BeZnHg3Te5 (P1, no. 1) by OFR2 (remark: doubtful: it includes the strain energy of another functional's geometry) -> BeZn4Te5–BeHg4Te5 mixing energy (I-4 endmembers as reference) 2.663 meV atom⁻¹